Calculated properties

compound	symmetry	system	method	result
Ba$_2$MgIn$_3$	Cm	-	vdW-DF-C09	D(E) averaged from about 0.2 eV below to about 0.2 eV above E$_F$ 0.543 states/eV per atom
MgZrRhZn	F$\bar{4}$3m	-	N12-SX	D(E) averaged from about 0.2 eV below to about 0.2 eV above E$_F$ 0.502 states/eV per atom; average v$_F$ 5.685 10⁵ m/s
La$_4$Cu$_3$Ge	Pmm2	+0.8% biaxial strain in the (001) plane	r2SCAN	D(E) averaged from about 0.2 eV below to about 0.2 eV above E$_F$ 1.064 states/eV per atom
2H-tantalum(IV) selenide	P6$_3$/mmc	+1.12% shear strain between [1-100] and [0001]	HSE06+D3(BJ)	D(E) averaged from about 0.2 eV below to about 0.2 eV above E$_F$ 0.647 states/eV per atom; total energy per atom referenced to zero strain 0.113 meV per atom; τ 0.159 GPa